Simulation summary

Li3Ni2RhO6 in C2/m by r2SCAN meta-GGA → formation energy from the elements -1.5 eV/atom
hexagonal LaZnSn intermetallic in P6₃/mmc by HSE06 hybrid DFT → calculated energy band gap 0.0 eV
CuMn2O4 in Imma by r2SCAN meta-GGA → volumetric mass density 5.48 g/cm^3, signed distance to the hull of all other phases (positive above) 7 meV per atom [expt.: CuMn2O4 (Fd-3m): density = 5270 kg/m³]
La3PrFe4O12 in Pm by r2SCAN+U → volume per atom 12 A^3/atom